Task: estimate the r2SCAN+rVV10 result for PaTh2Na3Te6 (C2/m).
Answer: minimum sodium–tellurium bond distance d_min 3.13 Å, minimum protactinium–tellurium bond distance d_min 3.14 Å and minimum thorium–tellurium bond distance d_min 3.14 Å

Q: What does r2SCAN+rVV10 give for SrPb3I8 (R-3m)?
A: The ΔE_hull is 5 meV per atom, the atomization energy per atom is 2.94 eV atom⁻¹, the density is 5.50 g/cm³ and the formation enthalpy with spin-orbit coupling is -0.960 eV atom⁻¹.

Q: What does r2SCAN+U+rVV10 give for FeGa2Cl8 (C2/c)?
A: The maximum sphere-projected spin moment is 3.63 μ_B.

Task: estimate the r2SCAN+rVV10 shifted to the HSE06 gap result for Gd4Po3S4 (C2/m).
Answer: refractive index at 589 nm for light polarized along b 3.16, real part of the refractive index at 589 nm with the electric field 42° off the a axis 3.26 and principal refractive index at 589 nm (axis inclined 30° to c) 4.43

Q: What does r2SCAN meta-GGA give for Ga5Zn2Ag4 (C2/m)?
A: The smallest gallium–gallium separation d_min is 2.71 Å, the minimum silver–zinc bond distance d_min is 2.73 Å, the minimum zinc–gallium bond distance d_min is 2.73 Å and the minimum silver–gallium bond distance d_min is 2.76 Å.

Task: estimate the r2SCAN+rVV10 result for C4H10BClN2O (P-1).
Answer: average partial charge on carbon by Bader partitioning 0.35 e, average partial charge on hydrogen by Bader partitioning -0.01 e, average partial charge on boron by Bader partitioning 1.98 e, average partial charge on oxygen by Bader partitioning -0.73 e, average partial charge on nitrogen by Bader partitioning -1.11 e and average partial charge on chlorine by Bader partitioning -0.31 e

Q: What does HSE06 hybrid DFT give for AgLi6F12 (R-3)?
A: The theoretical minimum direct band gap is 0.33 eV.

Q: What does r2SCAN meta-GGA give for Pt12RuNi3 (P4/mmm)?
A: The unscreened plasma frequency is 4.76 eV, the √⟨v_F²⟩ is 3.20 ×10⁵ m/s, the ρλ is 8.31 ×10⁻¹⁶ Ω m², the minimum plasma energy ħω_p is 4.15 eV, the plasma frequency along the direction where it is highest is 5.04 eV and the resistivity–mean free path product along the best axis is 7.32 ×10⁻¹⁶ Ω m².

Task: estimate the r2SCAN meta-GGA result for Ga6Zn2Ca (P4/mmm).
Answer: smallest zinc–zinc separation d_min 2.44 Å, minimum zinc–gallium bond distance d_min 2.59 Å, smallest gallium–gallium separation d_min 2.92 Å and minimum calcium–zinc bond distance d_min 3.16 Å

Task: estimate the r2SCAN meta-GGA result for Ag3ScSb3Se8 (R-3m).
Answer: average volume of silver atoms by Bader partitioning 19.2 Å3, average volume of scandium atoms by Bader partitioning 10.9 Å3, average volume of antimony atoms by Bader partitioning 21.7 Å3 and average volume of selenium atoms by Bader partitioning 28.9 Å3

Task: estimate the r2SCAN+rVV10 result for NpPb2K3Te6 (C2/m).
Answer: 46 component of the elastic stiffness tensor in Voigt notation 9.8 GPa

Q: What does r2SCAN+rVV10 shifted to the HSE06 gap give for Au2FrAs (Cmcm)?
A: The theoretical absorption threshold measured from the band-gap energy is 0.12 eV, the photon energy at which the direct absorption coefficient reaches 10 μm⁻¹ is 1.98 eV and the ideal solar cell efficiency for a 0.5 μm thick absorber with direct absorption only is 27.4 %.

Q: What does r2SCAN meta-GGA give for TlCrAsO6 (C2)?
A: The hole mass 19° off [10−1] is 1.3 m_0, the hole mass 22° off [101] is 3.6 m_0 and the b-axis hole effective mass is 3.9 m_0.

Task: estimate the r2SCAN+rVV10 result for CuFrCl3 (C2/c).
Answer: principal EFG component V_zz at the Fr site 13.1 ×10²¹ V/m², electric field gradient asymmetry η at the francium nucleus 0.00, principal EFG component V_zz at the Cu site -15.1 ×10²¹ V/m², electric field gradient asymmetry η at the copper nucleus 0.27, abs(C_Q) for Cu 80.5 MHz and highest NQR transition frequency for Cu 40.8 MHz

Task: estimate the r2SCAN meta-GGA result for Ni5FeTi6 (P2/m).
Answer: average partial charge on titanium by Bader partitioning 1.29 e, average partial charge on iron by Bader partitioning -1.17 e and average partial charge on nickel by Bader partitioning -1.32 e

Q: What does r2SCAN meta-GGA give for Sc2MgGa3 (Fmmm)?
A: The average volume of scandium atoms by Bader partitioning is 13.1 Å3, the average volume of magnesium atoms by Bader partitioning is 6.6 Å3 and the average volume of gallium atoms by Bader partitioning is 26.0 Å3.

Q: What does HSE06 hybrid DFT give for AgBiS2 (R-3m)?
A: The theoretical E_g is 1.1 eV.
Experimentally, AgBiS2 (phase not stated) has a band gap of 0.9 eV (reflectivity).

Q: What does r2SCAN meta-GGA give for AlCrHf (Imma)?
A: The density of electronic states at ε_F is 0.85 per eV per atom.

Task: estimate the r2SCAN+rVV10 result for VTl3Se2S2 (Fmm2).
Answer: principal EFG component V_zz at the S site -2.44 ×10²¹ V/m², electric field gradient asymmetry η at the sulfur nucleus 0.41, abs(C_Q) for S 4.09 MHz and highest NQR transition frequency for S 2.10 MHz

Task: estimate the r2SCAN meta-GGA result for Mg3ZnO4 (Cmmm).
Answer: average partial charge on magnesium by Bader partitioning 1.75 e, average partial charge on zinc by Bader partitioning 1.31 e and average partial charge on oxygen by Bader partitioning -1.64 e

Q: What does r2SCAN+rVV10 give for BiInCoLa2 (P4/mmm)?
A: The reflectance at 450 nm is 52 %, the reflectance at 550 nm is 52 %, the reflectance at 633 nm is 54 % and the reflectance at 650 nm is 54 %.

Task: estimate the r2SCAN+U result for Fe2MgSbO6 (P1).
Answer: effective density of states in the valence band at room temperature 1.1e+21 per cm³, energy offset ΔE to the next same-spin valence band 1.80 eV and absolute VBM↑–VBM↓ separation 1.08 eV

Task: estimate the r2SCAN meta-GGA result for Au5Sb (Cmmm).
Answer: ε_1 at 633 nm -17 and dielectric loss factor ε″ at 633 nm wavelength 22

Q: What does r2SCAN+rVV10 shifted to the HSE06 gap give for CeYTe3 (Cmcm)?
A: The refractive index n (λ → ∞) is 3.00, the ε_inf is 8.99, the n(589 nm) is 3.43, the zero-frequency electronic birefringence Δn(0) is 0.141, the birefringence value (Δn) at λ = 589 nm is 0.094 and the photon energy at which the direct absorption coefficient reaches 1 μm⁻¹ is 1.26 eV.

Task: estimate the r2SCAN meta-GGA result for NiCo3 (Pmmn) (remark: metallic, and in good metals electrons carry most of the heat).
Answer: ratio of bulk to shear moduli (K/G) 2.05, longitudinal sound velocity 6.40 km/s, sound velocity v_T (shear mode) 3.48 km/s, average speed of sound 3.88 km/s, characteristic Debye temperature Θ 526 K and κ_L,min 1.5 W m⁻¹ K⁻¹

Q: What does r2SCAN meta-GGA give for BiCoAs (P2_1/c)?
A: The N_3d(E_F) of Co in states/(eV·Co atom) is 0.14, the N_6s(E_F) of Bi in states/(eV·Bi atom) is 0.010, the N_6p(E_F) of Bi in states/(eV·Bi atom) is 0.067, the N_4s(E_F) of As in states/(eV·As atom) is 0.013 and the N_4p(E_F) of As in states/(eV·As atom) is 0.067.

Q: What does r2SCAN meta-GGA give for RuNa3H7 (P4_2/mnm)?
A: The principal EFG component V_zz at the Ru site is -8.26 ×10²¹ V/m², the electric field gradient asymmetry η at the ruthenium nucleus is 0.34, the abs(C_Q) for Ru is 91.9 MHz and the highest NQR transition frequency for Ru is 27.0 MHz.

Q: What does r2SCAN meta-GGA give for tricobalt tetrasulfide (C2/m)?
A: The minimum cobalt–sulfur bond distance d_min is 2.11 Å.

Q: What does r2SCAN meta-GGA give for MnCu2AgS4 (I-42m)?
A: The abs(C_Q) for S is 2.47 MHz and the highest NQR transition frequency for S is 1.25 MHz.

Task: estimate the r2SCAN meta-GGA result for Pd4LaSr (F-43m).
Answer: interband contribution to ε_2 at 3 eV 18 and interband contribution to ε_2 at 5 eV 7.4

Task: estimate the r2SCAN meta-GGA result for La2TiPd3Sb4 (P-4m2).
Answer: theoretical energy gap including spin-orbit interaction 0.00 eV

Q: What does r2SCAN+rVV10 give for AuBiTe (P3m1)?
A: The formation enthalpy is -0.1 eV atom⁻¹.